Simulation summary

r²SCAN predicts that the (100) surface of SrMnO3 (Pm-3m) (remark: may be polar) has a surface energy per unit area of 1.33 J/m^2. r²SCAN gives the (10-2) face of NbZnLaSrO6 (P21, monoclinic) a surface energy per unit area of 1.19 J/m^2. r²SCAN gives the (01-12) surface of BaCN2 (R-3m) a surface energy per unit area of 0.32 J/m^2. r²SCAN gives the (110) face of BeGe2B2O8 (I41/acd, tetragonal) (remark: may be polar) a surface energy per unit area of 1.52 J/m^2. r²SCAN+rVV10 predicts that the (152) face of Be4CdTe5 (Imm2, orthorhombic) has a surface energy per unit area of 0.49 J/m^2. r²SCAN gives the (20-1) face of Ta3Y8PbO21 (C2, monoclinic) a surface energy per unit area of 1.16 J/m^2. r²SCAN predicts that the (100) face of MoO3 (I23, cubic) has a surface energy per unit area of 0.35 J/m^2. r²SCAN gives the (010) face of Pb2As2O7 (C2/m, monoclinic) a surface energy per unit area of 0.22 J/m^2. r²SCAN predicts that the (121) face of Pb13In2Ca5 (P4/m, tetragonal) has a surface energy per unit area of 0.53 J/m^2. r²SCAN+rVV10 gives the (10-1) face of Sn2Hg3Ag4Se9 (P1, triclinic) a surface energy per unit area of 0.34 J/m^2. RPBE gives the (211) face of gamma′-Ni4N a surface energy per unit area of 1.46 J/m^2. r²SCAN gives the (101) face of Ni2VTa3 (Fmm2, orthorhombic) a surface energy per unit area of 2.81 J/m^2. r²SCAN gives the (101) face of ordered In0.5Ga0.5N (P-4m2, tetragonal) (remark: may be polar) a surface energy per unit area of 1.90 J/m^2. r²SCAN+rVV10 gives the (31-1) face of MoIn22ScSe30S6 (Cm, monoclinic) (remark: perhaps lowered by a distortion) a surface energy per unit area of 0.55 J/m^2. r²SCAN gives the (10-12) face of Zr4HgN3 (P63/mmc, hexagonal) a surface energy per unit area of 1.83 J/m^2. r²SCAN predicts that the (0001) face of Pt5Ir3P3 (R3m, rhombohedral) has a surface energy per unit area of 1.63 J/m^2. r²SCAN gives the (130) face of ZrCuCsSe2S (Cmcm, orthorhombic) a surface energy per unit area of 0.31 J/m^2. PBEsol gives the (110) face of tetragonal TiMg2O4 a surface energy per unit area of 1.13 J/m^2. r²SCAN predicts that the (310) face of MoZr3N4 (Pm-3m, cubic) has a surface energy per unit area of 1.83 J/m^2. r²SCAN predicts that the (210) surface of Rb13NaMgGe16 (P21/c) (remark: may be polar) has a surface energy per unit area of 0.28 J/m^2. r²SCAN+rVV10 gives the (110) face of Bi2InBa2F (P42/mcm, tetragonal) a surface energy per unit area of 0.57 J/m^2. r²SCAN gives the (30-32) face of InScTeO6 (P321, trigonal) a surface energy per unit area of 1.40 J/m^2. r²SCAN+rVV10 predicts that the (0001) surface of GeSi3C4 (P63mc) (remark: may be polar) has a surface energy per unit area of 4.00 J/m^2. r²SCAN predicts that the (11-20) face of Mo4Hf9Ge (P63/mmc, hexagonal) has a surface energy per unit area of 2.24 J/m^2.